Calculated properties

GGA-PBEsol predicts that the neutral Sb vacancy in trimagnesium diantimonide (space group P-3m1, trigonal) (30-atom cell) (remark: doubtful) has a total spin moment per cell of 0.000 μB and a largest on-site spin moment of 0.000 μB.
r²SCAN predicts that the ordered Sc0.8In0.2N (100) surface (space group C2/m, monoclinic) (18.4 Å film) has an electron affinity χ of 3.28 eV.
r²SCAN gives CaMgGe (space group F-43m, cubic) a volume per atom of 25.7 Å³/atom.
WC gives Zn substituting for Si in trichromium silicide (space group Pm-3n, cubic) (25% Zn) a density of states within about 0.4 eV of the Fermi energy of 0.668 states/eV per atom.
GGA-PBE gives a neutral Pt vacancy (10-fold site) in NiPt3Si4 (space group I4mm) (32-atom cell) an average outward displacement of the defect's nearest neighbors of -0.063 Å and a maximum change in position of a host atom of 0.214 Å.
GGA-PBEsol predicts that Sn substituting for Sb in K2Sb2Al2O7 (space group P-3m1, trigonal) (1 in 4) has a theoretical widest DOS gap near the Fermi level EF of 2.309 eV and a theoretical HOMO-LUMO gap of 0.502 eV.
GGA-PBE predicts that Ni3Al4 (space group C2/m) has a formation energy per atom of -0.41 eV atom⁻¹.
GGA-PBE gives the CoCuAl (110) surface (space group F-43m, cubic) (7.9 Å film) (remark: doubtful: the cells may differ in a second way, such as a distortion that only some of them made, so their differences needn't come from the stated change) a net magnetic moment μ of 0.19 μ_B/atom.
MACE-MPA-0 (machine-learned potential) predicts that Ba2Pb2Zr3NbO12 (space group I4mm, tetragonal) has a volume per atom of 15.0 Å³/atom.
GGA-PBE gives YAuGe (space group Cmc21, orthorhombic) (remark: doubtful) a density of states within about 0.4 eV of the Fermi energy of 0.189 states/eV per atom.
PET-MAD-S 1.6 (machine-learned potential) gives Ti4CN3 (space group Pmmm, orthorhombic) a GH of 163.8 GPa and a Hill Young's modulus EH of 404.0 GPa.
SCAN gives the thallium monoselenide (101) surface (space group I4/mcm, tetragonal) (10.3 Å film) (remark: doubtful: it includes the strain energy of another functional's geometry) an E_surf of 0.34 J/m2.
r²SCAN gives AlIn2Ga3Sb6 (space group C222, orthorhombic) (remark: doubtful: it includes the strain energy of another functional's geometry) a formation energy per atom of 0.05 eV atom⁻¹.
GGA-PBEsol predicts that scandium orthoaluminate (space group C2/m, monoclinic) has an avg. distance from Al to its 4 NNs of 1.787 Å.
PET-OMAD-S (machine-learned potential) gives the β-trigermanium tetranitride (0001) surface (6.2 Å film) an E_surf of 2.03 J/m2.
revPBE predicts that the ZrMoN2 (11-20) surface (space group P-6m2, hexagonal) (3.7 Å film) has a density of states within about 0.2 eV of the Fermi energy of 0.658 states/eV per atom.